Computed values

mBEEF predicts that an indium-on-hafnium substitution (In_Hf) (site 2 of 2) in barium hafnium sulfide Ba4Hf3S10 (space group I4/mmm) (1 in 6) (remark: doubtful: it includes the strain energy of another functional's geometry) has a ΔE_sub of 4.84 eV.

DFT (PBEsol) predicts that the La-Al-Tl-Sn compound La3Al2Tl2Sn2 (space group Cm) has a theoretical VBM–CBM gap of 0.00 eV.

DFT (r2SCAN) predicts that the manganese nickel selenide MnNiSe2 (space group P-3m1) (remark: doubtful) has a mean density of states in a window of roughly ±0.2 eV centred on EF of 0.483 states/eV per atom.

hybrid DFT (HSE06) gives the (010) surface of Pb4S3Se (space group Pmmn) (9.0 Å film) a theoretical direct gap Eg,dir of 1.511 eV.

r2SCAN+rVV10 predicts that a tantalum-on-copper substitution (Ta_Cu) in rhombohedral ScCuO2 (1 in 7) has a net magnetic moment of the simulation cell (spin only) of 2 μ_B and a maximum local spin moment of 0.542 μ_B.

DFT (r2SCAN) predicts that a neutral Ir vacancy (14-fold site) in Mg2Ta2Ir3 (space group R-3m) (28-atom cell) has a mean outward relaxation of the nearest neighbours around the defect of -0.034 Å and a maximum atomic displacement in the host lattice of 0.068 Å.

vdW-DF-cx gives LaMnSbO6 (11-20) (space group P312) (7.7 Å film) an ionization potential (IP) of 5.50 eV.

vdW-DF-C09 predicts that a nanosheet of Bi2PoSe2 (space group R3m) (1 layer) (remark: doubtful) has an ionization potential (IP) of 6.03 eV.

DFT (LDA) gives a neutral manganese vacancy (V_Mn) in HMnCl3 (space group P-1) (30-atom cell, from the pure elements) (remark: not the ground state; doubtful: it includes the strain energy of another functional's geometry) a ΔEf of 0.91 eV.

DFT (r2SCAN) predicts that a neutral Ga vacancy (5-fold site) in La2CuZn4Ga3 (space group P-4m2) (30-atom cell, from the pure elements) has a ΔEf of 2.00 eV.

DFT (PBEsol) gives Pt3Ni7 (space group C2/m) a frequency of the lowest Γ-point optical mode (negative values denote imaginary frequencies) of 86.21 cm-1.

DFT (r2SCAN) gives Mn4AuC2As (space group P-6m2) a mean density of states in a window of roughly ±0.4 eV centred on EF of 0.430 states/eV per atom, a spin polarisation in the vicinity of the Fermi level of -14.80 % and a maximum local spin moment of 2.737 μ_B.

BEEF-vdW predicts that the (001) surface of BaIrIn2 (space group Cmcm) (12.1 Å film) (remark: doubtful: it includes the strain energy of another functional's geometry) has a γ_surf of 0.72 J/m^2.

r2SCAN+SOC predicts that cubic double perovskite Ba2YMoO6 has a mean density of states in a window of roughly ±0.2 eV centred on EF of 0.378 states/eV per atom.

rMS-RPBEl predicts that Fe substituting for Al in NiAs-type AlAs (space group P63/mmc) (1 in 18) has a mean density of states in a window of roughly ±0.4 eV centred on EF of 0.237 states/eV per atom, a spin polarisation in the vicinity of the Fermi level of -3.61 %, a net magnetic moment of the simulation cell (spin only) of 2.687 μ_B and a maximum local spin moment of 2.693 μ_B.

PET-OMAD-S+D3(BJ) (machine-learned potential) gives the aluminum indium antimonide AlIn5Sb6 (space group P31m) a Voigt–Reuss–Hill shear modulus of 19.39 GPa, a VRH Young's modulus of 51.21 GPa, a highest Γ-point phonon frequency of the simulation cell of 304.8 cm-1, an energy of mixing ΔE_mix (reference states: InSb and AlSb, both in space group P63mc) of 1.020 meV per atom, a ν (Hill average) of 0.321 and a HV (empirical estimate) of 2.928 GPa.

PET-OMat-S (machine-learned potential) predicts that the manganese ruthenium iridium germanide MnRuIrGe (space group F-43m) has a Voigt–Reuss–Hill shear modulus of 92.96 GPa, a VRH Young's modulus of 244.3 GPa, a C11 of 325.2 GPa, a C12 of 165.8 GPa, a C44 of 103.0 GPa and a ν (Hill average) of 0.314.

DFT (LDA) predicts that disilicon carbide (1 0 0) (space group I-4m2) (6.5 Å film) (remark: doubtful: it includes the strain energy of another functional's geometry) has a γ_surf of 1.81 J/m^2.

hybrid DFT (HSE06) predicts that a (0 1 0) slab of Mn-Ir-Ni compound MnIr2Ni6 (space group P-1) (8.5 Å film) (remark: not the ground state) has a theoretical VBM–CBM gap of 0.00 eV.

DFT (r2SCAN) gives Ti6C2N (space group P4_2/mnm) a B0 of 202 GPa.

DFT (r2SCAN) predicts that an yttrium-on-bismuth substitution (Y_Bi) in rhombohedral bismuth ferrite (space group R3c) (1 in 8) has a net magnetic moment of the simulation cell (spin only) of 0.000 μ_B and a maximum local spin moment of 3.904 μ_B.

rMS-RPBEl gives a neutral platinum vacancy (V_Pt) (4-fold site) in calcium ruthenium platinum silicide Ca2RuPt3Si4 (space group P-4m2) (40-atom cell) a mean density of states in a window of roughly ±0.4 eV centred on EF of 0.419 states/eV per atom.

hybrid DFT (HSE06) gives In2B2As3Sb (0 1 0) (space group Cm) (3.7 Å film) a theoretical direct gap Eg,dir of 1.929 eV.

DFT (r2SCAN) gives the Cr-Ru-Al compound CrRu3Al2 (space group Cmmm) a mean atomic volume of 13.1 Å³ per atom.